Calculated properties

Q: What does DD-PBE0 on HSE06 geometries give for Ta on Zr's site next to interstitial O in monoclinic ZrO2 (P21/c) (charge 0, spin 1/2, about C1 symmetry, nucleus: Zr with 7 O at 2.06 to 2.30 Å, 3.12 Å from the atom with the most spin) (remark: this charge is never the stable one; the sign means little, as η is near 1)?
A: The quadrupole coupling eQVzz/h of ⁹¹Zr is 22.5 MHz.

Q: What does r2SCAN on HSE06 geometries give for the N-Y pair (N_{O}–Y_{Hf}) in ZrHfO₄ (Pc, no. 7) (polar orthorhombic phase, Hf and Zr in alternate (001) planes, charge +3, spin 1/2, on the O site with 2 Hf and 1 Zr at a mean 2.11 Å, about C1 symmetry, nucleus: Zr with 6 O at 1.99 to 2.24 Å and 1 N at 2.26 Å, 2.26 Å from the atom with the most spin)?
A: The quadrupole coupling eQVzz/h of ⁹¹Zr is 54.4 MHz and the net spin on the atom (in its Voronoi cell) is 0.020 electrons.